compound & case & theory & remark & result \\
\hline
amorphous BScO3 on GaN & - & dielectric-dependent PBE0 & a learned potential made the glass & computed gate dielectric bandgap 7.489 eV \\
a-NdScO$_3$ on Si & - & r2SCAN with hybrid band edges & a learned potential made the glass; this method failed its lab check; 4f levels left out & ΔE$_c$ (insulator relative to the semiconductor) 1.686 eV; ΔE$_v$ (barrier for holes) 2.557 eV \\
In0.4375Ga0.5625As0.4375Sb0.5625/InAs on GaSb(001) & - & HSE06 + spin-orbit coupling & - & barrier height for electrons going from the first layer to the second layer -0.400 eV; barrier height for holes going from the first layer to the second layer 0.379 eV; computed energy gap of the first layer 0.284 eV; computed energy gap of the second layer 0.263 eV \\
PbTiO$_3$(110) (Pm$\bar{3}$m)/SrTa$_2$O$_6$(100) (Pnma) & - & r2SCAN+rVV10 & - & W$_{sep}$ 2.36 J/m2; shortest interatomic distance across the interface 2.11 Å; interfacial dipole energy -1.12 eV \\
SrO(001) with a Ni(111) overlayer & - & r2SCAN+rVV10 & - & interfacial separation 2.49 Å \\
Co3Hf on amorphous ZrO2 & - & r2SCAN with HSE06 band edges & a learned potential made the glass; doubtful & barrier height Φ$_{Bp}$ 3.905 eV \\
interfacial Sc occupying the Ti site in the C54-TiSi$_2$(311)/Si(111) contact & areal density 1.3 × 10¹⁴ cm⁻² & DFT (r2SCAN) & an idealized interface; this method failed its lab check & electron injection barrier at the contact 0.23 eV; p-type Schottky barrier height 0.55 eV \\
crystalline Ta$_3$V deposited on a-HfSiO$_4$ & - & DFT (r2SCAN) & a learned potential made the glass; this method failed its lab check & WF_eff 4.287 eV \\